First-principles data

Zinc on the copper site next to zinc on the copper site in copper(I) oxide (Pn3̄m) (ground-state structure at each charge state q) was studied in HSE06 (remark: the supercell may bias an open shell's anisotropy; not checked against measurements), where its lowest diagonal component of the elastic dipole tensor in its principal axes, for charge state +1 and a Fermi level at the valence band edge (positive if it swells the crystal) equals 3.6 eV, its intermediate principal double-force moment of the defect (elastic dipole, positive = expansive), charge +1, Fermi level at the top of the valence band equals 4.6 eV and its elastic dipole tensor, max. principal value (q = +1, EF at VBM, > 0 for expansion) equals 5.2 eV.
The reaction Ba(C2H5)* + F* → Ba vacancy + BaF(C2H5)(g) at a top Ba atom (originally bonded to 7 F) on BaF₂(111) (periodic surface cell, 1.48 nm² in area) was studied in ωB97M-V//r2SCAN+rVV10 (remark: not checked against measurements), where its desorption energy (E_des) of the etch product equals 5.92 eV.
Within HSE06, Hf on In's site next to interstitial O in InGaZnO4 (P2/m) (with its cations ordered, on the In site with 6 O neighbours at a mean 2.19 Å, net spin 1 μB at charge 0 and 0 μB at charge -1) (remark: one charge is never the lowest (negative U); such energies were too low in their lab check) is found to have a Franck-Condon photoionization energy for electron release from charge -1 of 2.07 eV and a photon energy of vertical emission on hole capture at charge -1, if radiative of 0.95 eV.
Within RPBE//r2SCAN+rVV10, the reaction Hf* + 4 F* + 2 Hhfac(g) → Hf vacancy + HfF2(hfac)2(g) + 2 HF(g) at a top Hf atom (originally bonded to 6 F) on HfF₄(1̄11) (periodic surface cell, 1.78 nm² in area) (remark: r2SCAN+rVV10 missed its lab check on which materials etch) is found to have an overall reaction energy per atom removed of 1.49 eV.
Within rev-vdW-DF2, the surface reaction CH₃OH(ads) → CH₃(ads) + OH(ads) on CH₂CHCHCH₂-covered Ru(0001) (2.0 CH₂CHCHCH₂ per nm²) (slab area 1.02 × 10⁻¹⁴ cm² per cell) (remark: this method missed its lab check on clean surfaces' barriers; a structure isn't fully relaxed; a lower path, on which other bonds change too, may exist) is found to have an ETS − EIS, with the adsorbed reactant as initial state of 1.37 eV, an Ea,rev (from separately adsorbed products) of 2.21 eV and an ETS relative to the gas-phase reactant of 0.80 eV.
Within HSE06, tungsten on the hafnium site next to yttrium on the hafnium site in ordered Hf₀.₅Zr₀.₅O₂ (Pc) (ordered phase of the alloy, minimum-energy defect configuration at each q) (remark: the supercell may bias an open shell's anisotropy; not checked against measurements) is found to have a slope of the defect formation energy versus biaxial strain in the (001) plane (tensile positive) for charge state 0 of -31 meV/% and a formation energy change per unit tensile strain under [100] uniaxial stress, defect charge 0 of -5 meV/%.
a free-standing (101) film of 8 cation layers cut from polar orthorhombic (Pca21) ZrO2 (polar axis c, with 1 HCl taken up on each face per 37 Å² cell, faces named by its polarization as cut) was studied in r2SCAN on r2SCAN+rVV10 geometries (remark: not checked against measurements; the film left that phase as it relaxed, and what it became depends on the search; sensitive to the arrangement of H), where its vacuum level difference between the polar faces (positive minus negative) equals 0.06 eV.
the reaction AlH₂F* → AlH₂* + F* on Al-terminated D023-ZrAl₃(110) was studied in rev-vdW-DF2 (remark: this method missed its lab check), where its ETS − EIS, with the adsorbed reactant as initial state equals 0.51 eV and its ETS relative to the gas-phase reactant equals -1.53 eV.
Within r2SCAN, Si2N2O (Cmc21) (sinoite structure, axes c < b < a, in shear on (100) along [001], other stresses relaxed) is found to have a relative change in shear-plane spacing at 21% shear strain of -1.3 %, a relative change in shear-plane spacing at 24.5% shear strain of -1.9 %, a relative change in shear-plane spacing at 28% shear strain of -2.5 %, a relative change in shear-plane spacing at 31.5% shear strain of -3.4 %, a relative change in shear-plane spacing at 32.4% shear strain of -3.7 % and a relative change in shear-plane spacing at 33.2% shear strain of -4.0 %.
Within r2SCAN on HSE06 geometries, yttrium on the hafnium site next to zirconium on the hafnium site in monoclinic hafnia (P2₁/c) (charge +1, spin 1, about C1 symmetry, nucleus: Y with 7 O at 2.16 to 2.37 Å, part of the defect, 2.37 Å from the atom with the most spin) is found to have an integrated spin magnetization in the atom's Voronoi volume of -0.006 electrons.
The reaction Sc-O + HF → Sc-F + H-O of one molecule with one Sc-O bond in amorphous Sc2O3 (at one 2.11 Å bond picked for a low product, with the attacked Sc bonded to 6 O, and the leaving O to 4 Sc at angles of 101°, 104° and 113° to the bond) was studied in PBE0-D3(BJ) on r2SCAN+rVV10 geometries (remark: a learned potential made the glass), where its theoretical supercell bandgap at the Γ point prior to insertion of the molecule equals 5.94 eV.
Within LAK ΔSCF on r2SCAN geometries, an O atom (neighbours Zn at 1.90 Å (which has 4 O), In at 2.09 Å (3 O), In at 2.19 Å (6 O); 3.41 Å from the defect) at an O vacancy with one H 3.6 Å away (charge -1; as H on metal; the missing O was bonded to 3 In; the metals nearest to the vacant site are Ga at 1.7 Å, In at 1.7 Å, In at 2.3 Å, In at 3.1 Å and In at 3.1 Å) in amorphous oxide with a metal composition of In:Ga:Zn = 3:1:1 (remark: not checked against measurements; a learned potential made the glass; it may ionize in a larger cell; metals trap two of the electrons, and in HSE06 such forms are almost never as stable as charge +1; without the cell's charged background, about 0.2 eV higher per unit of positive charge) is found to have an O 1s chemical shift in binding energy, referenced to the average of all O sites in the defect-free film of -0.76 eV.
Within r2SCAN on HSE06 geometries, carbon on the nitrogen site next to lithium on the aluminum site in wurtzite aluminum nitride (P6₃mc) (charge 0, spin 1/2, about Cs symmetry, nucleus: N with 1 C at 1.55 Å and 3 Al at 1.87 to 2.04 Å, 1.55 Å from the atom with the most spin) (remark: this charge is never the stable one) is found to have a CQ(¹⁴N) of 3.85 MHz and an integrated spin magnetization in the atom's Voronoi volume of 0.085 electrons.
An O atom (bonded to 3 In and 1 Ga; 3.54 Å from the defect) at interstitial H (charge +1; as a hydroxyl; nearest metals In at 2.4 Å, In at 2.6 Å, In at 2.6 Å, In at 2.8 Å and In at 2.9 Å) in amorphous InGaO_x (In/Ga = 3/1) was studied in LAK on r2SCAN geometries (remark: such values missed their lab check; a learned potential made the glass), where its ¹⁷O quadrupolar coupling constant C_Q equals -0.97 MHz.
the aqueous oxidation of the Si-Si bond of SiH(SiH3)2-SiH3 (a cluster model of silicon) by HO2⁻ (no further explicit waters, etchant at 1 mol/L, multistep oxidation) was studied in ωB97M-V/SMD//B3LYP-D4 (remark: this method missed its lab check; with so few waters the separated reactants lie too high, so the etchant seems too reactive), where its Gibbs energy change ΔG for forming the prereaction complex from the separated reactants at 25 °C equals 22.4 kJ/mol, its G_rel of the intermediate (adduct, 25 °C, separated reactants as reference) equals -8.1 kJ/mol, its relative Gibbs energy of TS2 at 25 °C (forming Si–O, breaking Si–Si and O–O, separated reactants = 0) equals 19.6 kJ/mol and its Gibbs free energy of the product complex relative to the separated reactants at 25 °C equals -497.8 kJ/mol.
Within r2SCAN on r2SCAN+rVV10 geometries, substitutionally doped 2H-MoSe₂ (P63/mmc, Cl on Se, site fraction 6.25%, N_Cl = 2.0×10²¹ cm⁻³) (bulk layered host, neutral dopants in periodic supercell geometry, lattice held at undoped r2SCAN+rVV10 values, site sym. 3m, w/o SOC) (remark: the same calculation in HSE06 missed its lab check; another form is close in energy, and other methods may prefer it) is found to have a free-carrier optical mass for light polarised along c (rigid-band host, equal electron concentration) of 0.777 m_0 and an optical mass tensor component normal to c for undoped host bands rigidly filled to the same electron density of 0.782 m_0.